Ag₂InBSe₄ [I-4, no. 82], at 300 K by r2SCAN → ω at 50% κ_ph accumulation 34 1/cm, ω at 90% κ_ph accumulation 114 1/cm
YNiSb [F-43m, no. 216] by r2SCAN → average linear thermal expansion coefficient at 1000 K 11.6 10⁻⁶/K, average linear thermal expansion coefficient at 1300 K 11.6 10⁻⁶/K
monoclinic InSe by r2SCAN → large-polaron binding energy for holes 13 meV, Fröhlich binding energy for electrons 12 meV
ordered Mg₀.₅Hg₀.₅S [I-42d, no. 122] by r2SCAN → c_v at 298 K 0.314 kJ/(kg K)